Calculated properties

DFT-PBE run on WTaCuAl5 (P4/mmm, no. 123), Zn_Cu, on 1 of 4 sublattice sites finished: N(E) within ~0.4 eV of EF = 0.299 states/eV per atom
SCAN run on CuPt (P4/mmm, no. 123) (remark: doubtful) finished: N(E) within ~0.4 eV of EF = 0.760 states/eV per atom
DFT-PBEsol run on Na2Au (I4/mcm), (101) surface, 4.4 Å film finished: calculated electronic band gap = 0.00 eV
DFT-PBEsol run on wurtzite copper monochloride, (11-20) face, 5.6 Å thick finished: E_surf = 0.00 J/m^2